DFT results

Within r²SCAN + Boltzmann transport with a constant mean free path, cubic La₃GaBr₃ [Pm3̄m, No. 221] (structure optimized with r2SCAN) (remark: this method missed its lab check; without dispersion, so weakly bound layers or chains may lie too far apart) is found to have an ordinary weak-field Hall coefficient at 295 K (negative if electron-like) of -10.9 ×10⁻¹⁰ m³/C.
tetragonal LaNi₂Ge₂ [I4/mmm, No. 139] (structure optimized with r2SCAN) was studied in PBEsol + Boltzmann transport with a constant mean free path (remark: the same calculation in r2SCAN missed its lab check), where its ordinary weak-field Hall coefficient at 295 K (negative if electron-like) (field along a) equals 2.15 ×10⁻¹⁰ m³/C, its ordinary weak-field Hall coefficient at 295 K (negative if electron-like) (field along c) equals -0.265 ×10⁻¹⁰ m³/C and its ordinary weak-field Hall coefficient at 295 K (negative if electron-like) (averaged over directions) equals 1.35 ×10⁻¹⁰ m³/C.
Within LAK + Boltzmann transport with a constant mean free path, orthorhombic IrCuAl₂ [Cmme, No. 67] (relaxed using the r2SCAN functional, a the shortest axis and b the longest) (remark: the same calculation in r2SCAN missed its lab check; a component's sign depends on the scattering that is assumed; so anisotropic that a polycrystal's value can lie far from the mean) is found to have an ordinary weak-field Hall coefficient at 295 K (negative if electron-like) (field along a) of 17.7 ×10⁻¹⁰ m³/C, an ordinary weak-field Hall coefficient at 295 K (negative if electron-like) (field along b) of 10.9 ×10⁻¹⁰ m³/C, an ordinary weak-field Hall coefficient at 295 K (negative if electron-like) (field along c) of -25.2 ×10⁻¹⁰ m³/C and an ordinary weak-field Hall coefficient at 295 K (negative if electron-like) (averaged over directions) of 1.14 ×10⁻¹⁰ m³/C.
Within HSE06 + Boltzmann transport with a constant mean free path, cubic Na₃AgIn₂ [Fd3̄m, No. 227] (structure optimized with r2SCAN) (remark: the same calculation in r2SCAN missed its lab check; may not be converged) is found to have an ordinary weak-field Hall coefficient at 295 K (negative if electron-like) of 6.77 ×10⁻¹⁰ m³/C.
trigonal Pd₂In₃ [P3̄m1, No. 164] (structure optimized with r2SCAN) was studied in LAK + Boltzmann transport with a constant mean free path (remark: the same calculation in r2SCAN missed its lab check), where its ordinary weak-field Hall coefficient at 295 K (negative if electron-like) (field along a) equals 2.21 ×10⁻¹⁰ m³/C, its ordinary weak-field Hall coefficient at 295 K (negative if electron-like) (field along c) equals 2.96 ×10⁻¹⁰ m³/C and its ordinary weak-field Hall coefficient at 295 K (negative if electron-like) (averaged over directions) equals 2.46 ×10⁻¹⁰ m³/C.
Within r²SCAN + Boltzmann transport with a constant relaxation time, hexagonal SrPt₃Al₂ [P6/mmm, No. 191] (structure optimized with r2SCAN) (remark: this method missed its lab check on Hall coefficients for a constant mean free path; so anisotropic that a polycrystal's value can lie far from the mean) is found to have an ordinary weak-field Hall coefficient at 295 K (negative if electron-like) (field along a) of 0.886 ×10⁻¹⁰ m³/C, an ordinary weak-field Hall coefficient at 295 K (negative if electron-like) (field along c) of -3.46 ×10⁻¹⁰ m³/C and an ordinary weak-field Hall coefficient at 295 K (negative if electron-like) (averaged over directions) of -0.563 ×10⁻¹⁰ m³/C.
orthorhombic ZrBi [Cmcm, No. 63] (r2SCAN-optimized geometry with lattice parameters a < b < c) was studied in r²SCAN+SOC + Boltzmann transport with a constant mean free path (remark: the same calculation in r2SCAN missed its lab check), where its ordinary weak-field Hall coefficient at 295 K (negative if electron-like) (field along a) equals 8.15 ×10⁻¹⁰ m³/C, its ordinary weak-field Hall coefficient at 295 K (negative if electron-like) (field along b) equals 8.91 ×10⁻¹⁰ m³/C, its ordinary weak-field Hall coefficient at 295 K (negative if electron-like) (field along c) equals 8.77 ×10⁻¹⁰ m³/C and its ordinary weak-field Hall coefficient at 295 K (negative if electron-like) (averaged over directions) equals 8.61 ×10⁻¹⁰ m³/C.
CoAs2 [Pnnm] (r2SCAN structure, axes c < a < b) was studied in PBEsol + Boltzmann transport with a constant mean free path (remark: the same calculation in r2SCAN missed its lab check; a component's sign depends on the scattering that is assumed; so anisotropic that a polycrystal's value can lie far from the mean), where its ordinary weak-field Hall coefficient at 295 K (negative if electron-like) (field along a) equals 0.279 ×10⁻¹⁰ m³/C, its ordinary weak-field Hall coefficient at 295 K (negative if electron-like) (field along b) equals -0.086 ×10⁻¹⁰ m³/C, its ordinary weak-field Hall coefficient at 295 K (negative if electron-like) (field along c) equals -0.419 ×10⁻¹⁰ m³/C and its ordinary weak-field Hall coefficient at 295 K (negative if electron-like) (averaged over directions) equals -0.075 ×10⁻¹⁰ m³/C.
Within r²SCAN + Boltzmann transport with a constant mean free path, tetragonal LaAu₂Si₂ [I4/mmm, No. 139] (structure optimized with r2SCAN) (remark: this method missed its lab check) is found to have an ordinary weak-field Hall coefficient at 295 K (negative if electron-like) (field along a) of 4.16 ×10⁻¹⁰ m³/C, an ordinary weak-field Hall coefficient at 295 K (negative if electron-like) (field along c) of 1.90 ×10⁻¹⁰ m³/C and an ordinary weak-field Hall coefficient at 295 K (negative if electron-like) (averaged over directions) of 3.41 ×10⁻¹⁰ m³/C.
hexagonal TlMo₃Te₃ [P6₃/m, No. 176] (structure optimized with r2SCAN) was studied in LAK + Boltzmann transport with a constant mean free path (remark: the same calculation in r2SCAN missed its lab check; without dispersion, so weakly bound layers or chains may lie too far apart; its Fermi surface is small, so slight doping could change this greatly; a component's sign depends on the scattering that is assumed; so anisotropic that a polycrystal's value can lie far from the mean; numerically unsure, as it hardly conducts in one direction), where its ordinary weak-field Hall coefficient at 295 K (negative if electron-like) (field along a) equals 1.92 ×10⁻¹⁰ m³/C, its ordinary weak-field Hall coefficient at 295 K (negative if electron-like) (field along c) equals -1580 ×10⁻¹⁰ m³/C and its ordinary weak-field Hall coefficient at 295 K (negative if electron-like) (averaged over directions) equals -526 ×10⁻¹⁰ m³/C.
L10 AgSbTe₂ (structure optimized with r2SCAN) was studied in r²SCAN+SOC + Boltzmann transport with a constant mean free path (remark: the same calculation in r2SCAN missed its lab check; without dispersion, so weakly bound layers or chains may lie too far apart; the lattice has imaginary phonons at 295 K in one or more functionals; the mean Hall coefficient's sign depends on the scattering that is assumed; may not be converged), where its ordinary weak-field Hall coefficient at 295 K (negative if electron-like) (field along a) equals 0.933 ×10⁻¹⁰ m³/C, its ordinary weak-field Hall coefficient at 295 K (negative if electron-like) (field along c) equals 1.14 ×10⁻¹⁰ m³/C and its ordinary weak-field Hall coefficient at 295 K (negative if electron-like) (averaged over directions) equals 1.00 ×10⁻¹⁰ m³/C.
Within r²SCAN + Boltzmann transport with a constant mean free path, tetragonal TlTe [I4/mcm, No. 140] (structure optimized with r2SCAN) (remark: this method missed its lab check; without dispersion, so weakly bound layers or chains may lie too far apart; a component's sign depends on the scattering that is assumed; so anisotropic that a polycrystal's value can lie far from the mean) is found to have an ordinary weak-field Hall coefficient at 295 K (negative if electron-like) (field along a) of 20.2 ×10⁻¹⁰ m³/C, an ordinary weak-field Hall coefficient at 295 K (negative if electron-like) (field along c) of 28.1 ×10⁻¹⁰ m³/C and an ordinary weak-field Hall coefficient at 295 K (negative if electron-like) (averaged over directions) of 22.9 ×10⁻¹⁰ m³/C.
orthorhombic MoP₂ [Cmc2₁, No. 36] (relaxed using the r2SCAN functional, a the shortest axis and b the longest) was studied in HSE06 + Boltzmann transport with a constant relaxation time (remark: the same calculation in r2SCAN missed its lab check on Hall coefficients for a constant mean free path; a component's sign depends on the scattering that is assumed; so anisotropic that a polycrystal's value can lie far from the mean), where its ordinary weak-field Hall coefficient at 295 K (negative if electron-like) (field along a) equals -58.9 ×10⁻¹⁰ m³/C, its ordinary weak-field Hall coefficient at 295 K (negative if electron-like) (field along b) equals -23.9 ×10⁻¹⁰ m³/C, its ordinary weak-field Hall coefficient at 295 K (negative if electron-like) (field along c) equals -64.3 ×10⁻¹⁰ m³/C and its ordinary weak-field Hall coefficient at 295 K (negative if electron-like) (averaged over directions) equals -49.0 ×10⁻¹⁰ m³/C.
Within HSE06 + Boltzmann transport with a constant relaxation time, ZrMo₂ Laves phase (structure optimized with r2SCAN) (remark: the same calculation in r2SCAN missed its lab check on Hall coefficients for a constant mean free path) is found to have an ordinary weak-field Hall coefficient at 295 K (negative if electron-like) of 0.831 ×10⁻¹⁰ m³/C.
Zr6PtSb2 [P-62m] (r2SCAN structure) was studied in PBEsol + Boltzmann transport with a constant mean free path (remark: the same calculation in r2SCAN missed its lab check; so anisotropic that a polycrystal's value can lie far from the mean), where its ordinary weak-field Hall coefficient at 295 K (negative if electron-like) (field along a) equals -0.544 ×10⁻¹⁰ m³/C, its ordinary weak-field Hall coefficient at 295 K (negative if electron-like) (field along c) equals 20.1 ×10⁻¹⁰ m³/C and its ordinary weak-field Hall coefficient at 295 K (negative if electron-like) (averaged over directions) equals 6.33 ×10⁻¹⁰ m³/C.
Within r²SCAN+SOC + Boltzmann transport with a constant relaxation time, marcasite-type NiSb₂ (DFT-r2SCAN optimised structure, c0 < a0 < b0) (remark: the same calculation in r2SCAN missed its lab check on Hall coefficients for a constant mean free path; the mean Hall coefficient's sign depends on the scattering that is assumed) is found to have an ordinary weak-field Hall coefficient at 295 K (negative if electron-like) (field along a) of 1.45 ×10⁻¹⁰ m³/C, an ordinary weak-field Hall coefficient at 295 K (negative if electron-like) (field along b) of 1.76 ×10⁻¹⁰ m³/C, an ordinary weak-field Hall coefficient at 295 K (negative if electron-like) (field along c) of -0.573 ×10⁻¹⁰ m³/C and an ordinary weak-field Hall coefficient at 295 K (negative if electron-like) (averaged over directions) of 0.879 ×10⁻¹⁰ m³/C.
delta-Ga [R-3m] (r2SCAN structure) was studied in PBEsol + Boltzmann transport with a constant mean free path (remark: the same calculation in r2SCAN missed its lab check; the mean Hall coefficient's sign depends on the scattering that is assumed), where its ordinary weak-field Hall coefficient at 295 K (negative if electron-like) (field along a) equals 0.170 ×10⁻¹⁰ m³/C, its ordinary weak-field Hall coefficient at 295 K (negative if electron-like) (field along c) equals -0.563 ×10⁻¹⁰ m³/C and its ordinary weak-field Hall coefficient at 295 K (negative if electron-like) (averaged over directions) equals -0.074 ×10⁻¹⁰ m³/C.
Zr2CS MAX phase [P63/mmc] (r2SCAN structure) was studied in LAK + Boltzmann transport with a constant relaxation time (remark: the same calculation in r2SCAN missed its lab check on Hall coefficients for a constant mean free path; so anisotropic that a polycrystal's value can lie far from the mean), where its ordinary weak-field Hall coefficient at 295 K (negative if electron-like) (field along a) equals -21.5 ×10⁻¹⁰ m³/C, its ordinary weak-field Hall coefficient at 295 K (negative if electron-like) (field along c) equals -8.64 ×10⁻¹⁰ m³/C and its ordinary weak-field Hall coefficient at 295 K (negative if electron-like) (averaged over directions) equals -17.2 ×10⁻¹⁰ m³/C.
monoclinic La₃Ge₃Cl₂ [C2/m, No. 12] (r²SCAN geometry, b < c < a setting) was studied in PBEsol + Boltzmann transport with a constant relaxation time (remark: the same calculation in r2SCAN missed its lab check on Hall coefficients for a constant mean free path; without dispersion, so weakly bound layers or chains may lie too far apart; the mean Hall coefficient's sign depends on the scattering that is assumed; so anisotropic that a polycrystal's value can lie far from the mean), where its ordinary weak-field Hall coefficient at 295 K (negative if electron-like) (averaged over directions) equals -2.92 ×10⁻¹⁰ m³/C.
trigonal Rb₂Hg₇ [P3̄m1, No. 164] (structure optimized with r2SCAN) was studied in r²SCAN+SOC + Boltzmann transport with a constant mean free path (remark: the same calculation in r2SCAN missed its lab check), where its ordinary weak-field Hall coefficient at 295 K (negative if electron-like) (field along a) equals -4.03 ×10⁻¹⁰ m³/C, its ordinary weak-field Hall coefficient at 295 K (negative if electron-like) (field along c) equals 2.39 ×10⁻¹⁰ m³/C and its ordinary weak-field Hall coefficient at 295 K (negative if electron-like) (averaged over directions) equals -1.89 ×10⁻¹⁰ m³/C.
half-Heusler MgPtSb (structure optimized with r2SCAN) was studied in r²SCAN + Boltzmann transport with a constant relaxation time (remark: this method missed its lab check on Hall coefficients for a constant mean free path), where its ordinary weak-field Hall coefficient at 295 K (negative if electron-like) equals 1.78 ×10⁻¹⁰ m³/C.
tetragonal Y₂MgGe₂ [P4/mbm, No. 127] (structure optimized with r2SCAN) was studied in r²SCAN+SOC + Boltzmann transport with a constant mean free path (remark: the same calculation in r2SCAN missed its lab check), where its ordinary weak-field Hall coefficient at 295 K (negative if electron-like) (field along a) equals -3.26 ×10⁻¹⁰ m³/C, its ordinary weak-field Hall coefficient at 295 K (negative if electron-like) (field along c) equals 19.1 ×10⁻¹⁰ m³/C and its ordinary weak-field Hall coefficient at 295 K (negative if electron-like) (averaged over directions) equals 4.20 ×10⁻¹⁰ m³/C.
Ba3Sn5 [Cmcm] (r2SCAN structure, axes b < a < c) was studied in r²SCAN+SOC + Boltzmann transport with a constant relaxation time (remark: the same calculation in r2SCAN missed its lab check on Hall coefficients for a constant mean free path), where its ordinary weak-field Hall coefficient at 295 K (negative if electron-like) (field along a) equals 10.4 ×10⁻¹⁰ m³/C, its ordinary weak-field Hall coefficient at 295 K (negative if electron-like) (field along b) equals 16.1 ×10⁻¹⁰ m³/C, its ordinary weak-field Hall coefficient at 295 K (negative if electron-like) (field along c) equals -2.49 ×10⁻¹⁰ m³/C and its ordinary weak-field Hall coefficient at 295 K (negative if electron-like) (averaged over directions) equals 7.99 ×10⁻¹⁰ m³/C.
Within HSE06 + Boltzmann transport with a constant mean free path, hexagonal Lu₅Ir₃ [P6₃/mcm, No. 193] (structure optimized with r2SCAN) (remark: the same calculation in r2SCAN missed its lab check; the mean Hall coefficient's sign depends on the scattering that is assumed; may not be converged) is found to have an ordinary weak-field Hall coefficient at 295 K (negative if electron-like) (field along a) of -7.19 ×10⁻¹⁰ m³/C, an ordinary weak-field Hall coefficient at 295 K (negative if electron-like) (field along c) of 3.65 ×10⁻¹⁰ m³/C and an ordinary weak-field Hall coefficient at 295 K (negative if electron-like) (averaged over directions) of -3.58 ×10⁻¹⁰ m³/C.
cubic Lu₃Ni₆Si₂ [Im3̄m, No. 229] (structure optimized with r2SCAN) was studied in LAK + Boltzmann transport with a constant relaxation time (remark: the same calculation in r2SCAN missed its lab check on Hall coefficients for a constant mean free path), where its ordinary weak-field Hall coefficient at 295 K (negative if electron-like) equals -24.3 ×10⁻¹⁰ m³/C.
Within HSE06 + Boltzmann transport with a constant mean free path, AgMo6S8 [R-3] (r2SCAN structure) (remark: the same calculation in r2SCAN missed its lab check) is found to have an ordinary weak-field Hall coefficient at 295 K (negative if electron-like) (field along a) of -4.08 ×10⁻¹⁰ m³/C, an ordinary weak-field Hall coefficient at 295 K (negative if electron-like) (field along c) of -3.12 ×10⁻¹⁰ m³/C and an ordinary weak-field Hall coefficient at 295 K (negative if electron-like) (averaged over directions) of -3.76 ×10⁻¹⁰ m³/C.
orthorhombic WP₂ (relaxed using the r2SCAN functional, a the shortest axis and b the longest) was studied in LAK + Boltzmann transport with a constant relaxation time (remark: the same calculation in r2SCAN missed its lab check on Hall coefficients for a constant mean free path; a component's sign depends on the scattering that is assumed; so anisotropic that a polycrystal's value can lie far from the mean), where its ordinary weak-field Hall coefficient at 295 K (negative if electron-like) (field along a) equals -18.3 ×10⁻¹⁰ m³/C, its ordinary weak-field Hall coefficient at 295 K (negative if electron-like) (field along b) equals -12.4 ×10⁻¹⁰ m³/C, its ordinary weak-field Hall coefficient at 295 K (negative if electron-like) (field along c) equals -31.6 ×10⁻¹⁰ m³/C and its ordinary weak-field Hall coefficient at 295 K (negative if electron-like) (averaged over directions) equals -20.8 ×10⁻¹⁰ m³/C.
tetragonal NiRhP [P4/nmm, No. 129] (structure optimized with r2SCAN) was studied in r²SCAN + Boltzmann transport with a constant mean free path (remark: this method missed its lab check; a component's sign depends on the scattering that is assumed; the bands' parts of the mean Hall coefficient nearly cancel, so unequal scattering could change even its sign), where its ordinary weak-field Hall coefficient at 295 K (negative if electron-like) (field along a) equals -2.43 ×10⁻¹⁰ m³/C, its ordinary weak-field Hall coefficient at 295 K (negative if electron-like) (field along c) equals 1.32 ×10⁻¹⁰ m³/C and its ordinary weak-field Hall coefficient at 295 K (negative if electron-like) (averaged over directions) equals -1.18 ×10⁻¹⁰ m³/C.
Within r²SCAN+SOC + Boltzmann transport with a constant mean free path, tetragonal CaPd₂Ge₂ [I4/mmm, No. 139] (structure optimized with r2SCAN) (remark: the same calculation in r2SCAN missed its lab check) is found to have an ordinary weak-field Hall coefficient at 295 K (negative if electron-like) (field along a) of 0.435 ×10⁻¹⁰ m³/C, an ordinary weak-field Hall coefficient at 295 K (negative if electron-like) (field along c) of 0.838 ×10⁻¹⁰ m³/C and an ordinary weak-field Hall coefficient at 295 K (negative if electron-like) (averaged over directions) of 0.570 ×10⁻¹⁰ m³/C.
Within r²SCAN+SOC + Boltzmann transport with a constant relaxation time, CrB-type NbB [Cmcm, No. 63] (DFT-r2SCAN optimised structure, c0 < a0 < b0) (remark: the same calculation in r2SCAN missed its lab check on Hall coefficients for a constant mean free path) is found to have an ordinary weak-field Hall coefficient at 295 K (negative if electron-like) (field along a) of -4.80 ×10⁻¹⁰ m³/C, an ordinary weak-field Hall coefficient at 295 K (negative if electron-like) (field along b) of -3.95 ×10⁻¹⁰ m³/C, an ordinary weak-field Hall coefficient at 295 K (negative if electron-like) (field along c) of -8.79 ×10⁻¹⁰ m³/C and an ordinary weak-field Hall coefficient at 295 K (negative if electron-like) (averaged over directions) of -5.85 ×10⁻¹⁰ m³/C.
tetragonal HfCd [P4/nmm, No. 129] (structure optimized with r2SCAN) was studied in r²SCAN + Boltzmann transport with a constant mean free path (remark: this method missed its lab check; a component's sign depends on the scattering that is assumed), where its ordinary weak-field Hall coefficient at 295 K (negative if electron-like) (field along a) equals 5.69 ×10⁻¹⁰ m³/C, its ordinary weak-field Hall coefficient at 295 K (negative if electron-like) (field along c) equals -1.45 ×10⁻¹⁰ m³/C and its ordinary weak-field Hall coefficient at 295 K (negative if electron-like) (averaged over directions) equals 3.31 ×10⁻¹⁰ m³/C.
cubic ScPd₂Ga [Fm3̄m, No. 225] (structure optimized with r2SCAN) was studied in PBEsol + Boltzmann transport with a constant mean free path (remark: the same calculation in r2SCAN missed its lab check; the lattice has imaginary phonons at 295 K in one or more functionals), where its ordinary weak-field Hall coefficient at 295 K (negative if electron-like) equals 1.08 ×10⁻¹⁰ m³/C.